Simulation summary

Hf₀.₈B₀.₂O₁.₉ deposited on GaN / r2SCAN with hybrid band edges (remark: a learned potential made the glass; this method failed a lab check: barrier for electrons) / conduction band offset (Hf₀.₈B₀.₂O₁.₉ relative to GaN) 2.07 eV
W(111) (Pm-3n)/trigonal BaMg₂Sb₂(0001) junction / r2SCAN+rVV10 / shortest film–substrate distance 2.70 Å / interface dipole (ID) 1.37 eV
F-43m TaRuSb(110) on Fm-3m SrO(100) / r2SCAN+rVV10 / work per unit area to separate the interface into two free surfaces 1.18 J/m² / shortest film–substrate distance 1.96 Å / interface dipole (ID) 3.16 eV
Al₄In₂O₉ in P-3c1 / r²SCAN / bulk modulus B0 224 GPa
F-43m CdS(110) on Pnma CaSnO3(001) / r2SCAN+rVV10 / work per unit area to separate the interface into two free surfaces 1.30 J/m² / shortest film–substrate distance 2.28 Å / interface dipole (ID) 0.321 eV
film of cubic CaSe(100) on trigonal Ag₂BaS₂(10-11) / r2SCAN+rVV10 with HSE06 band edges / VBO (CaSe relative to Ag₂BaS₂) 0.139 eV / CBO (CaSe relative to Ag₂BaS₂) 0.999 eV
cubic Cu(111)/cubic Cs(111) junction / r2SCAN+rVV10 / work per unit area to separate the interface into two free surfaces 1.06 J/m² / shortest film–substrate distance 3.20 Å / interfacial contact potential 2.95 eV
tetragonal Co₂B(101)/tetragonal AlInAs₂(100) [zincblende (110)] junction / r2SCAN+rVV10 / shortest film–substrate distance 2.05 Å / interface dipole (ID) 0.151 eV
P4bm Ba2TiSi2O8(110) on Pmc21 AlInN2(100) [wurtzite (11-20)], fit 2 / r2SCAN+rVV10 / work per unit area to separate the interface into two free surfaces 1.60 J/m² / shortest film–substrate distance 1.77 Å / interface dipole (ID) 0.150 eV
rhombohedral CsICl₂(11-20)/rhombohedral Ge₄As₂Te₇(0001) junction / r2SCAN+rVV10 / work per unit area to separate the interface into two free surfaces 0.243 J/m² / shortest film–substrate distance 3.87 Å / interface dipole (ID) -0.0624 eV
tetragonal PdHg(111)/cubic TiN(100) junction / r2SCAN+rVV10 / work per unit area to separate the interface into two free surfaces 1.67 J/m² / shortest film–substrate distance 2.13 Å / interfacial contact potential 1.88 eV
tetragonal Co₂B(101)/cubic Nb(100) junction / r2SCAN+rVV10 / work per unit area to separate the interface into two free surfaces 5.10 J/m² / shortest film–substrate distance 2.22 Å / interfacial contact potential 0.843 eV
Mo deposited on Ga₂AsSb(001) / r²SCAN / γ_int 1.29 J/m²
film of cubic YPd₃(100) on cubic RuSe₂(100) / r2SCAN+rVV10 with HSE06 band edges (remark: this method failed a lab check: a barrier's change between two metals on one substrate) / n-SBH -0.108 eV / p-SBH 1.33 eV
Y(0001)/CaF₂(110) interface / r2SCAN+rVV10 / interface distance d_int 2.55 Å
tetragonal Hf₅Te₄(100)/orthorhombic AlInN₂(100) [wurtzite (11-20)] junction / r2SCAN+rVV10 / shortest film–substrate distance 1.89 Å / interface dipole (ID) -0.620 eV
R-3m RbYS2(0001) on Fm-3m Cs2ZrCl6(110), fit 2 / r2SCAN+rVV10 with HSE06 band edges / VBO (RbYS₂ relative to Cs₂ZrCl₆) 4.23 eV / CBO (RbYS₂ relative to Cs₂ZrCl₆) 2.52 eV
hexagonal La(0001)/trigonal BaMg₂As₂(0001) junction / r2SCAN+rVV10 / shortest film–substrate distance 3.12 Å / interface dipole (ID) 0.578 eV
AlₓGa₁₋ₓN (x = 0.75)/InₓGa₁₋ₓN (x = 0.125) grown on GaN(0001) / HSE06 + spin-orbit coupling / CBO (In₀.₁₂₅Ga₀.₈₇₅N relative to Al₀.₇₅Ga₀.₂₅N) -1.24 eV / computed Eg(Al₀.₇₅Ga₀.₂₅N) 4.54 eV / computed Eg(In₀.₁₂₅Ga₀.₈₇₅N) 2.75 eV
AgTi in contact with SiO₂ / r²SCAN (remark: a learned potential made the glass) / EWF 3.85 eV / work function Φ of the detached electrode 3.83 eV / unrelaxed interfacial separation energy per unit area 0.818 J/m²
tetragonal AuI(001)/cubic Si(100) junction / r2SCAN+rVV10 / shortest film–substrate distance 2.87 Å / interface dipole (ID) -0.712 eV
Pm-3m NiAl(110) on P212121 BaSiO3(001) / r2SCAN+rVV10 / shortest film–substrate distance 1.85 Å / interface dipole (ID) 2.51 eV
Fm-3m Ni(111) on R-3m YOF(0001) / r2SCAN+rVV10 with HSE06 band edges (remark: this method failed a lab check: a barrier's change between two metals on one substrate) / n-SBH 2.92 eV / p-SBH 3.73 eV
Fm-3m Al(100) on P63/mmc Mo2GaC(10-10) / r2SCAN+rVV10 / work per unit area to separate the interface into two free surfaces 2.11 J/m² / shortest film–substrate distance 2.07 Å / interfacial contact potential 0.144 eV